Computed values

Compound, Case, Method, Remark, Magnitude of the defect energy difference between the two domains [eV]
a vacancy of O at the 180° domain wall on (010) in polar orthorhombic (Pca21) HfO2, "with the tetragonal pattern kept and the polar layers in register, at +1% biaxial strain across the polar axis, charge +2, defect at (0.25, 0.75, 0.25) of the non-polar parent's cell, 3-fold O site, one defect per 53 Å² of wall", r2SCAN+rVV10, "not checked against measurements; uncorrected for its images' field, which can attract the wall", 0.019
substitutional Gd on the Hf site with a paired O vacancy at the 180° domain boundary on the (100) plane in polar Pca2₁ HfO2, "tetragonal component reversed, polar layers kept in register, charge +1, sites (0, 0, 0) and (0.25, -0.25, 0.25) in fractional coordinates of the non-polar parent cell, O site coordination 3, 51 Å² of wall for each defect", r2SCAN on r2SCAN+rVV10 geometries, "not checked against measurements; uncorrected for its images' field, which can attract the wall", 0.014
180° domain wall on (010) in ferroelectric orthorhombic Pca2_1 Hf0.5Zr0.5O2 with La substituted for Hf at the wall, "tetragonal pattern kept, polar layers in register, cations ordered in planes alternating along c, -2% biaxial strain across the polar axis, charge -1, defect at (0, 0, 0) of the non-polar parent cell, one defect per 53 Å² of wall", r2SCAN+rVV10, "not checked against measurements; uncorrected for its images' field, which can attract the wall", 0.014